Calculated properties

[PBE] PdPb2 (101) (I4/mcm), t_film = 11.3 Å: work function = 4.0 eV
[r2SCAN+rVV10] Pb2CaWO6 (I4/m): theoretical band gap = 2.4 eV
[WC] ZnCdNi4O8 (F-43m): net moment = 0.3 μB per atom
[PBEsol] Zn3Al2S6 (R3), indium-on-zinc substitution (In_Zn), sublattice concentration 1/9: lattice constant a = 6.563 Å, lattice constant c = 18.41 Å, mean distance from the doped site to its 4 nearest neighbours = 2.612 Å, change in volume per atom = 3.059 %
[WC] Ti4CN3 (110) (P4/mmm), t_film = 4.2 Å: density of states within about 0.2 eV of the Fermi level = 0.451 states/eV per atom
[PBEsol] BN, S substituting for N in a sheet, 1 in 16 (remark: doubtful): ionization potential = 2.9 eV
[PBE+D3(BJ)] InGaSe2 (C2/m): mean electron mass = 0.19 electron masses
[PBEsol] rocksalt CrN (110), t_film = 4.3 Å (remark: not the ground state; doubtful): net moment = 1.0 μB per atom